Calculated properties

At the PBE+D3(BJ) level, Lu2S2Se (P-3m1, trigonal) (with the lattice vectors of Sc2S2Se) shows an avg. NN distance rNN of 2.515 angstrom and an average nearest-neighbor distance at the 4-coordinate Lu site of 2.523 angstrom. According to DFT (PBE), SnWO5 (Pm, monoclinic) has an orientationally averaged effective hole mass (harmonic average) of 2.038 m0. At the PET-MAD-S 1.6 (machine-learned potential) level, Y2Ga3N5 (Immm, orthorhombic) shows a mean atomic volume of 11.7 Å³ per atom. According to DFT-LDA, Cd2SSe (P3m1) has a mean atomic volume of 25.9 Å³ per atom. According to DFT (PBEsol), ordered Sn0.125Si0.875 (P-43m, cubic) (remark: without LO-TO splitting) has a top zone-centre optical mode of 473 cm-1. At the vdW-DF-cx level, B2 NiAl shows a formation energy from the elements of -0.67 eV/atom. Measurements on it find a formation enthalpy of -118.4 kJ/mol (cubic, 298 K). According to HSE06@PBE, ordered W0.5Mo0.5O3 (Amm2, orthorhombic) (+2% biaxial strain in (001), no Poisson relaxation) has a computed Eg of 2.89 eV. According to DFT (PBEsol), IrCoAl2 (P4/mmm, tetragonal) (+3.6% axial strain in the [001] direction) has a lattice parameter a of 2.889 angstrom, a cell parameter along the c axis of 6.005 angstrom, a density of 10.11 g/cm³, an avg. NN distance rNN of 2.509 angstrom, a shortest Co nearest-neighbour distance of 2.482 angstrom and a longest Co–neighbour distance in the first coordination sphere of 2.482 angstrom. According to DFT (PBE), CaMgCuS3 (P-6) has a mean atomic volume of 21.0 Å³ per atom. At the DFT (PBEsol) level, Ag2S (Cmcm, orthorhombic) ((100)-plane biaxial strain: +2.4%) shows an energy difference ΔE with respect to the unstrained lattice of 0.648 meV/atom and an average in-plane normal stress (+ tensile, − compressive) of 0.275 GPa. At the PET-MAD-S 1.6 (machine-learned potential) level, TiMoRu2 (P4/mmm) shows a lowest zone-centre optic mode frequency (negative when imaginary) of 113.8 cm-1. According to DFT (PBE), TiGe2TaO6 (Fm-3m, cubic) (at 4 GPa) has a computed Eg of 0.00 eV. According to DFT (PBEsol), Hg2SnSe2Te (P3m1, trigonal) (at 1.5 GPa) has a mean atomic volume of 24.8 Å³ per atom. According to PET-OMat-S (machine-learned potential), IrMoO5 (Amm2, orthorhombic) ((001)-plane biaxial strain: +0.8%) has an energy difference ΔE with respect to the unstrained lattice of 2.528 meV/atom and an average in-plane normal stress (+ tensile, − compressive) of 3.763 GPa. At the DFT (PBEsol) level, ScBa2TaO6 (Amm2, orthorhombic) shows a mean atomic volume of 13.8 Å³ per atom. According to DFT-LDA, CdInGaSe4 (P222, orthorhombic) has a computed Eg (direct) of 0.813 eV. At the vdW-DF-C09 level, ordered Cd0.5Zn0.5O (P4/mmm, tetragonal) (at 1 GPa) shows a density of states N(E) averaged over approximately EF ± 0.2 eV of 0.077 states/eV per atom. According to rev-vdW-DF2, W3O5Se4 (Amm2, orthorhombic) (at 1.5 GPa) has a longest W–neighbour distance in the first coordination sphere of 1.943 angstrom and a ΔV/V0 of -4.313 %. According to rSCAN, Ta3Te4 (P6_3/m, hexagonal) (remark: doubtful: it includes the strain energy of another functional's geometry) has a formation energy from the elements of -0.34 eV/atom. At the MACE-MPA-0 (machine-learned potential) level, Pd2Ni2SiGe3 (Pm) (+3.6% biaxial strain in the (001) plane, other dimensions held) shows an energy difference ΔE with respect to the unstrained lattice of 29.09 meV/atom and an average in-plane normal stress (+ tensile, − compressive) of 7.985 GPa. At the LAK level, ordered K0.5Li0.5NbO3 (R3, rhombohedral) (remark: doubtful: it includes the strain energy of another functional's geometry) shows a formation energy from the elements of -2.70 eV/atom. At the rev-vdW-DF2 level, TaMo3S8 (Imm2, orthorhombic) ((010)-plane biaxial strain: -1.5%) shows a computed Eg of 0.00 eV. At the PBE+U level, TiSiO4 (Cmmm, orthorhombic) (remark: without LO-TO splitting) shows a top zone-centre optical mode of 829 cm-1. According to DFT (PBE), Cd5Sn (R32) has a formation energy from the elements of 0.05 eV/atom. According to PET-OMAD-S+D3(BJ) (machine-learned potential), AgAlSi2N4 (I-4, tetragonal) has an incompressibility of 221 GPa. At the SevenNet-0 (machine-learned potential) level, elpasolite Cs2LiLaI6 shows an incompressibility of 13 GPa. At the DFT-LDA level, CrSe2 (Pa-3, cubic) (remark: doubtful: it includes the strain energy of another functional's geometry) shows a formation energy from the elements of -0.33 eV/atom. According to SevenNet-0 (machine-learned potential), Fe2Co2PtNi3 (Pmm2, orthorhombic) (-2.4% axial strain in the [100] direction) has a mean atomic volume of 11.7 Å³ per atom. At the RPBE level, RbSe4I (F-43m) shows a formation energy from the elements of 0.07 eV/atom. At the CHGNet 0.3.0 (machine-learned potential) level, BaPbNb2O6 (P4mm, tetragonal) shows a mean atomic volume of 14.2 Å³ per atom. At the HSE06@PBE level, AlB3As4 (Imm2) shows a computed Eg of 0.89 eV. According to r2SCAN meta-GGA, Cu3Au-type ScIr3 (with the lattice vectors of ScPt3) has a lowest zone-centre optic mode frequency (negative when imaginary) of 101.2 cm-1.